Calculated properties

## tetragonal intermetallic Sc2RuPd (P4/mmm), in the Sc2RuNi lattice
PBEsol+SOC results
electronic density of states near the Fermi level (within about 0.2 eV): 0.312 states/eV per atom